First-principles data

Si(100)-(2×1), with one NH2 and one H on each dimer, and every NH2 on the same side of the row, etch step (*Si)2(*SiH)Si(NH2) + HCl(g) → (*Si)(*SiH)SiCl(NH2) + *SiH (HCl breaking the Si-Si back bond), 1.18 nm² cell; r2SCAN+rVV10; Δμ per cell along the outward normal (final minus initial surface, any gaseous product removed) -0.05 e Å
NaCl-type AlN with 16.7% Ga and 16.7% Gd substitution on the cation sublattice, zero pressure, one Al₃₂Ga₈Gd₈N₄₈ SQS; r2SCAN+rVV10; effective coordination number of Al 5.4; mean bond length of aluminum atoms 2.048 angstrom; effective coordination number of Gd 5.9; mean bond length of gadolinium atoms 2.318 angstrom; effective coordination number of Ga 4.8; mean bond length of gallium atoms 2.074 angstrom
gallium zinc oxide (amorphous, 2 Ga per 1 Zn), Ga atom (bonded to 4 O; 3.81 Å from the defect) at an O vacancy holding one H (charge -1; as H on metal; the missing O was bonded to 3 Ga; nearest metals Ga at 1.6 Å, Ga at 1.7 Å, Ga at 2.2 Å, Zn at 3.3 Å and Ga at 3.5 Å); HSE06 on r2SCAN geometries (remark: such values missed their lab check; a learned potential made the glass; metals trap two of the electrons); ⁷¹Ga QCC (C_Q) -6.5 MHz
diamond-cubic Ge (space group Fd-3m), N on Ge's site next to Si on Ge's site, at the measured lattice, charge -1, Cs symmetry, local vibrational mode: the 3rd highest of 5, mainly a stretch of Ge-Si; HSE06; harmonic vibrational frequency (64-site supercell, single k-point) 388 1/cm
C-substituted GaSb (F-43m, Sb-site dopant fraction 6.25%, dopant concentration 1.1×10²¹ cm⁻³), regular array of uncharged dopant atoms, r2SCAN+rVV10-optimized cell of the undoped host, spin-orbit effects omitted; HSE06 on r2SCAN geometries (remark: this method missed its lab check); theoretical dopant-induced band-gap change ΔEg between host-derived band edges -0.489 eV
aqueous hydrolysis of Si(OH)F₂-OH at the Si–O linkage, 3 additional explicit water molecules, pure water, associative mechanism; ωB97M-V/SMD//B3LYP-D4 (remark: this method missed its lab check); ΔG(INT1, adduct) at 25 °C relative to separated reactants 16.7 kJ mol⁻¹; relative Gibbs energy of TS2 (hydrogen transfer, 25 °C, separated reactants as zero) 29.2 kJ mol⁻¹; Gibbs free energy change from the separated reactants to the second intermediate, an adduct, at 25 °C 27.7 kJ mol⁻¹; G(TS3, H transfer) − G(isolated reactants) at 25 °C 29.1 kJ mol⁻¹; relative free energy ΔG of the adduct INT3 at 25 °C with the separated reactants as reference 17.5 kJ mol⁻¹
Hf₂Si₂O₅N₂ (amorphous), reaction Si-O + H2 → Si-H + H-O of one molecule with one Si-O bond, one typical site, d(Si–O) = 1.66 Å, attacked Si bound to 2 O + 2 N, leaving O to 1 Si + 2 Hf, ∠(attacked–leaving–neighbor) = 92°, 97°; PBE0-D3(BJ) on r2SCAN+rVV10 geometries (remark: the same calculation in r2SCAN+rVV10 missed its lab check on reaction energies; a learned potential made the glass; other bonds change too; the search is unsure in glasses with a metal); ΔEr with respect to the isolated gas molecule and the empty glass host (exothermic if < 0) 1.84 eV
F/AlN(0001) at θ = 0.75 F per surface Al, surface Al atom (bonded to 3 N, and to C and Zn of the adsorbate; 1.7 Å below the adsorbate-free surface's top heavy atom; one of 2 alike) beside intact adsorbed ZnEt2, adsorbed at a surface density of 1.00 × 10¹⁴ per cm²; HSE06 ΔSCF on r2SCAN+rVV10 geometries (remark: its lab check passed, but had no case like this; the slab has an unscreened polarization field; the slab's own field lowers the top's lines by roughly 0.55 eV against the substrate's; at best metastable, as a reacted form is lower; a bond of the surface opens); Al 2p3/2 CLS relative to the substrate component 0.15 eV
an interstitial O2 molecule in amorphous In-Zn oxide (In:Zn = 1:2), at a site beside a void where it rests at charge 0 as a triplet O2 molecule, with O bonded to Zn at 2.25 Å, Zn at 2.41 Å, and O bonded to no metal, Fermi level at the conduction band minimum, against O2 gas; DD-PBE0 (remark: a learned potential made the glass; not checked against measurements, and a related check on crystals missed; without dispersion; one site in one model); charged-state formation energy (q = -2) -0.23 eV
amorphous In-Ga-Zn oxide (In:Ga:Zn = 4:1:1), hydroxyl's O at interstitial H (charge +1); r2SCAN (remark: such values missed their lab check; a learned potential made the glass; some sites aren't minima in HSE06; some sites include a lasting rearrangement of the glass); mean magnitude of the ¹⁷O quadrupolar coupling constant C_Q over the 6 sites coordinated by 2 In and 1 Zn 4.44 MHz; mean ¹⁷O abs(C_Q), 11 sites bonded to 3 In 5.27 MHz
a-InGaZnO (In:Ga:Zn = 5:1:6), O atom (bonded to 1 In and 3 Zn; 3.55 Å from the defect) at an O vacancy (charge +2; the missing O was bonded to 3 In; nearest metals In at 2.1 Å, In at 2.3 Å, In at 2.4 Å, In at 3.0 Å and In at 3.2 Å); HSE06 on r2SCAN geometries (remark: such values missed their lab check; a learned potential made the glass); nuclear quadrupole coupling constant C_Q of ¹⁷O -2.58 MHz
bare (110)-oriented molybdenum surface, N atom (bonded to 2 C and Hf, and to Mo of the surface; one of 3 alike) of intact adsorbed Hf(NEtMe)4, adsorbed at a surface density of 0.65 × 10¹⁴ per cm²; r2SCAN ΔSCF on r2SCAN+rVV10 geometries (remark: not checked against measurements); core-level N 1s binding-energy shift (relative to N bonded to 2 C and Hf in gaseous Hf(NEtMe)4, after adding the adsorbate-free surface's work function) 0.53 eV; initial-state part of the N 1s shift (relative to N bonded to 2 C and Hf in gaseous Hf(NEtMe)4, after adding the adsorbate-free surface's work function) 2.65 eV; final-state (screening) part of the N 1s shift (relative to N bonded to 2 C and Hf in gaseous Hf(NEtMe)4, after adding the adsorbate-free surface's work function) -2.12 eV
otherwise H-covered Ge(001)-2×1, reaction AsH3(g) → AsH2* + H* (dissociative adsorption; AsH2 goes to the Ge atom and H to the Sn atom) at the two atoms of one dimer (bare Ge and bare Sn), 2.56 nm² cell; r2SCAN+rVV10; ΔZPE‡ (transition state minus adsorbed state) -0.10 eV; ZPE correction to the transition state energy, referenced to the separated reactants -0.04 eV; zero-point vibrational contribution to ΔE_ads in the pre-reaction state 0.07 eV; zero-point vibrational energy (ZPVE) correction to the reaction energy of the product relative to the separated reactants 0.02 eV
α-quartz SiO₂(101̄0) surface with 7.6 vicinal silanols/nm², band of the rock of CH3 bonded to Si (mixed with the antisymmetric Si-C stretch of CH3 bonded to Si; motion of the slab's own bonds; the 3rd highest in wavenumber of 3 such; 2 modes per cell) at the reacting site after the step O-H* + SiMe3(NMe2) → O-SiMe3* + HNMe2, simulation cell of 1.3 nm²; HSE06-D3(BJ) (remark: such values missed their lab check in r2SCAN+rVV10; the product may have lower forms; less sure, as it couples to atoms that were held); intensity-weighted average harmonic wavenumber 689 1/cm
bare Au(111), etch step CH3Cl(g) → CH3 (on 1 Au) + Cl (on 3 Au) (CH3Cl breaking its C-Cl bond), 1.16 nm² cell; r2SCAN+rVV10; interatomic Cl-C distance in the activated complex (bond cleaved by the reaction) 2.43 angstrom; ν_imag of the transition state (lower bound) 529 1/cm
bare (110)-oriented GaAs substrate, etch step (*As)2(*AsCl)GaCl → the surface without it + GaCl(g) (GaCl leaving; once the site has reacted with 1 Cl2), in-plane cell area of 1.35 nm²; rev-vdW-DF2//r2SCAN+rVV10 (remark: not checked against measurements; it's only for a move to another site); ΔE to the adsorbed products, before desorption 1.14 eV
gallium zinc oxide (amorphous, 1 Ga per 1 Zn), O atom (neighbours Ga at 1.84 Å (which has 4 O), Ga at 1.85 Å (4 O), Ga at 2.01 Å (5 O)), defect-free quenched configuration #4, spectral broadening 1 eV, measured ZnO peak used as the energy calibration standard; r2SCAN with half a core hole (remark: such values missed their lab check; a learned potential made the glass); O K-edge XANES onset energy at σ = 0.25 Mb 533.08 eV; center of gravity of the O K-edge absorption from 528 to 548 eV 539.19 eV; photon energy of the 1st of 2 absorption maxima at the oxygen K edge 535.5 eV; O K-edge XAS peak position (peak 2 of 2) 538.1 eV
indium zinc oxide (amorphous, 2 In per 1 Zn), O atom (bonded to 3 In; 3.72 Å from the defect) at interstitial H (charge -1; as H on metal; nearest metals Zn at 1.6 Å, Zn at 2.4 Å, In at 2.7 Å, In at 3.3 Å and In at 3.4 Å); r2SCAN (remark: such values missed their lab check; a learned potential made the glass; usually not the lowest form at this charge); nuclear quadrupole coupling constant C_Q of ¹⁷O 4.06 MHz; EFG asymmetry parameter η 0.39
a 5-atom Nb cluster on bare TiC(100), lowest form found, unreacted with the surface; r2SCAN+rVV10 (remark: this method missed its lab check; rests on an intact structure that is metastable against reacting with the surface); fragmentation energy, N → 3 + 2 atoms, both fragments adsorbed 1.91 eV
C transport along the coincidence interface of Cu(111) with Ti(0001), 4:3 coincidence cell, rotation angle 30°, Ti strained by -0.6% and -0.6%; RPBE (remark: the same calculation in r2SCAN missed its lab check; an idealized interface; the defect probably lies lower away from the interface); activation energy for migration of interstitial C along [1̄01] 0.33 eV; activation energy for migration of interstitial C along [12̄1] 0.33 eV
tetragonal ZrSiO₄ (space group I4₁/amd, no. 141), N-for-O substitution (N_O), charge +2, spin 1/2, about C1 symmetry, nucleus: O with 1 Si at 1.60 Å and 2 Zr at 2.15 to 2.35 Å, 2.5 Å from the atom with the most spin; DD-PBE0 on HSE06 geometries (remark: a lower, rearranged state exists); ¹⁷O isotropic hyperfine coupling constant -5.85 MHz; ¹⁷O dipolar hyperfine coupling T (A∥ = a_iso + 2T) -8.17 MHz; eQV_zz/h at the ¹⁷O nucleus -2.96 MHz; net unpaired spin inside the atomic Voronoi polyhedron 0.045 electrons
GeSe₂ (amorphous), one triplet O2 molecule, bottleneck geometry for a single cell: centre to nearest atom of the empty glass 2.46 Å, shortest guest–glass separation O···Se 2.88 Å; rev-vdW-DF2 on r2SCAN+rVV10 geometries (remark: not checked against measurements; a learned potential made the glass; the search can miss sites where the gas takes an electron or reacts; the top is approximate, as no saddle converged); permeation energy barrier ΔE_perm (top of the easiest pathway through the glass, with the free gas as zero) 0.30 eV; diffusion energy barrier ΔE_diff (top of the easiest pathway through the glass, with the lowest-energy site as zero) 0.56 eV
ferroelectric Pca2_1 Hf₀.₅Zr₀.₅O₂(001) film sandwiched between Ti-terminated TiN(111) electrodes under short-circuit conditions, 8 cation planes thick, ordered alloy, rock-salt TiN strained to fit the film, abrupt single-domain model, polarization counted from cubic fluorite, with Ti in place of all the outermost cations at its top interface, polarized away from the top interface; PBEsol on r2SCAN+rVV10 geometries (remark: the same calculation in HSE06 missed its lab check; the film became distorted at an interface); Φn (P pointing toward the interface) 0.34 eV
indium gallium oxide (amorphous, 2 In per 1 Ga), O atom (bonded to 3 In and 1 Ga; to 2 In and 1 Ga without the defect; 3.25 Å from the defect) at an O vacancy holding one H (charge -1; as H on metal; the missing O was bonded to 2 In and 1 Ga; nearest metals Ga at 1.6 Å, In at 1.9 Å, In at 2.4 Å, In at 3.1 Å and Ga at 3.1 Å); LAK on r2SCAN geometries (remark: such values missed their lab check; a learned potential made the glass; metals trap two of the electrons, and in HSE06 such forms are almost never as stable as charge +1); nuclear quadrupole coupling constant C_Q of ¹⁷O 2.84 MHz